Formula & Theory & D(E) averaged from about 0.2 eV below to about 0.2 eV above E$_{F}$ [states/eV per atom] & Average band velocity magnitude at E$_{F}$ [10⁵ m/s] & Polycrystalline shear modulus in the Voigt-Reuss-Hill approximation [GPa] & E$_{VRH}$ [GPa] & C11 [GPa] & C12 [GPa] \\
\hline
fluorite-type PtIn$_{2}$ & DFT-PBEsol & 0.379 & 11.32 & 30.82 & 84.45 & 146.0 & 89.58 \\